First-principles data

DFT (PBEsol) run on Li2CaGe2 [R-3m] finished: logarithmic mean energy of the phonons that couple = 15.8 meV, product of λ and the phonons' mean square energy = 115 meV²
r²SCAN+rVV10, for the best-conducting or the mean polarisation run on NaAl6Ge [Cmcm], wavelength: 633, thickness: 10 finished: energy of the lowest plasmon for the best-conducting or the mean polarisation = 15.27 eV
the Bethe-Salpeter equation (on r²SCAN's bands) run on Sc(SO4)Cl [P4/nmm] finished: total oscillator strength of the first bright exciton = 3.06 per nm³, height of the lowest singlet exciton above the lowest triplet = 132.8 meV, best-polarised oscillator strength of the first bright exciton = 9.2 per nm³, binding energy of the lowest singlet exciton by the Bethe-Salpeter equation = 1.597 eV, height of the first bright exciton above the lowest singlet = 176 meV, separation of the lowest singlet from the first that isn't dark = 176 meV
r2SCAN meta-GGA run on LiSrSb [Pnma] finished: density = 4.35 g/cm³, energy above competing phases = -79 meV/atom, cohesive energy = 3.11 eV/atom